| Compound | Symmetry | Case | Method | Remark | Result |
|---|---|---|---|---|---|
| monoclinic hafnium oxide | P2_1/c | Hg substituting for Hf, net spin 1 μB at charge -3 and 0 μB at charge -4, in a metastable form at charge -4 | HSE | one charge is never the lowest (negative U) | ΔQ (-3/-4) 15.72 amu^½ Å; maximum ionic displacement between the -3 and -4 charge states 1.09 Å |
| beta-silicon nitride | - | Se substituting for N, on the N site with 3 Si neighbours at a mean 1.73 Å, net spin 1 μB at charge +2 and 0 μB at charge +1, in a metastable form at charge +1 | HISS | - | ΔQ (+2/+1) 1.24 amu^½ Å; maximum ionic displacement between the +2 and +1 charge states 0.16 Å |
| wurtzite gallium nitride | - | Mo substituting for Ga, net spin 0 μB at charge +3 and 1 μB at charge +2 | r²SCAN | - | ΔQ (+3/+2) 1.18 amu^½ Å; maximum ionic displacement between the +3 and +2 charge states 0.07 Å |
| alpha-quartz silica | - | N substituting for O, net spin 1 μB at charge 0 and 0 μB at charge -1 | HISS | - | ΔQ (0/-1) 1.69 amu^½ Å; maximum ionic displacement between the 0 and -1 charge states 0.14 Å |
| 4H-silicon carbide | - | As substituting for Si neighboring a C-site vacancy, on the hexagonal site of Si and the quasi-cubic site of C, net spin 1 μB at charge 0 and 0 μB at charge -1 | HISS | - | ΔQ (0/-1) 2.49 amu^½ Å; maximum ionic displacement between the 0 and -1 charge states 0.33 Å |
| c-silicon | - | Pt substitutional, net spin 0 μB at charge 0 and 1 μB at charge -1 | r²SCAN | the spin is unsure | ΔQ (0/-1) 3.32 amu^½ Å; maximum ionic displacement between the 0 and -1 charge states 0.18 Å |
| zinc blende SiGe | - | Ge interstitial, an ordered alloy, net spin 0 μB at charge +2 and 1 μB at charge +1 | r²SCAN | one charge is never the lowest (negative U) | ΔQ (+2/+1) 1.53 amu^½ Å; maximum ionic displacement between the +2 and +1 charge states 0.07 Å |